C6H6N2OS2 (P21) was studied in HSE06+D3(BJ) (remark: doubtful), where its electron effective mass m* equals 7.75 mₑ.
Within HSE, Sr2CaB2Se6 (C2/m) is found to have an electron effective mass m* of 0.80 mₑ.
Experimentally, unstrained WO3 (P21/c) has an electron mass of 0.9 m_e (298 K, approximate value). Within LDA, tetragonal WO3 (P4/nmm) (+2.25% shear strain between [100] and [001]) (remark: doubtful) is found to have an electron effective mass m* of 0.22 mₑ.
Within LDA, Zn3InAlS6 (R3) is found to have an electron effective mass m* of 0.22 mₑ.
Ca2Al2S5 (P-3m1) was studied in LDA, where its electron effective mass m* equals 0.28 mₑ.
Ga2BPAs2 (Imm2) (+3% biaxial strain in the (001) plane, other dimensions held) was studied in LDA, where its electron effective mass m* equals 0.29 mₑ.
Within r²SCAN, Ag2GeS3 (Cmc21) is found to have an electron effective mass m* of 0.17 mₑ.
KCaClBr2 (Cmcm) was studied in r²SCAN, where its electron effective mass m* equals 0.77 mₑ.
KAlSe2 (I4/mcm) (+1.2% biaxial strain in the (001) plane) was studied in revTPSS, where its electron effective mass m* equals 0.23 mₑ.
Within rVV10, C7H8P2O2 (P-1) (remark: doubtful) is found to have an electron effective mass m* of 1.07 mₑ.
CO2 (P42/mnm) (at 1.5 GPa) was studied in HSE06+D3, where its electron effective mass m* equals 0.71 mₑ.
Ga2Zn2O5 (P-3m1) was studied in AM05, where its electron effective mass m* equals 0.24 mₑ.